Compound	System	Functional	Intrinsic atomic orbital partial charge on gallium [e]	IAO fragment charge averaged over the NO3 ligands [e]	Mean IAO partial charge on the H₂O ligands [e]	Highest IAO charge on any H atom [e]
water-solvated [Ga(NO3)3(H2O)3] complex	octahedral, singlet, ligand bound by 3 O; ligand, in any protonation state: nitrate	ωB97M-V/SMD//B3LYP-D4 with no outer waters	1.32	-0.64	0.20	0.452